## AgBiCuO₄ in P-1, no. 2
DFT (PBEsol) results
net magnetic moment μ: 0.03 μB/atom

## Br₆Li₂U in P-31c, no. 163, freestanding sheet, layer number N = 1
LDA+U results
remark: not the ground state
net magnetic moment μ: 0.22 μB/atom

## CaGe₂MnPd in I-4m2, no. 119
PBEsol+SOC results
net magnetic moment μ: 0.64 μB/atom

## Ge₄ScTi, (010)-oriented film, thickness ≈ 9 Å, indices referred to the ordered cell, La substituted for the outermost Sc
hybrid DFT (HSE06) results
net magnetic moment μ: 0.06 μB/atom

## NpSb₂Y in P4/mmm, no. 123
DFT (LDA) results
net magnetic moment μ: 0.97 μB/atom

## FeNi₃Pd(001) surface in P-1, no. 2, d_slab = 10.7 Å
DFT (PBEsol) results
net magnetic moment μ: 1.05 μB/atom

## CoMgO₆Y₂(11-20) surface in R-3, no. 148, d_slab = 5.4 Å
DFT (PBEsol) results
net magnetic moment μ: 0.30 μB/atom

## MnCu2Ga in Fm-3m, (110) surface, 4.1 Å film
PBEsol+SOC results
net magnetic moment μ: 1.05 μB/atom

## Ag2CoAlS4 in C2
hybrid DFT (HSE06) results
net magnetic moment μ: 0.25 μB/atom

## Ta2Fe3Co in P63/mmc, (10-10) surface, 8.1 Å film
HSE03 results
net magnetic moment μ: 1.65 μB/atom

## Al₃Fe₄Si(110) surface in P4/mmm, no. 123, d_slab = 9.9 Å
MS0 results
net magnetic moment μ: 0.55 μB/atom

## Fe₂Si₂U in I4/mmm, no. 139
DFT (PBEsol) results
net magnetic moment μ: 0.06 μB/atom

## MgMnO₆Sc₂ in R-3, no. 148
hybrid DFT (HSE06) results
net magnetic moment μ: 0.30 μB/atom

## CoCuMn₂Se₄ in P-42m, no. 111
rSCAN results
net magnetic moment μ: 1.25 μB/atom

## Al₃CoIrNi in Amm2, no. 38
DFT (r2SCAN) results
net magnetic moment μ: 0.20 μB/atom

## Al₂Fe₅(10-11) surface in R-3m, no. 166, d_slab = 10.2 Å
HSEsol results
net magnetic moment μ: 1.89 μB/atom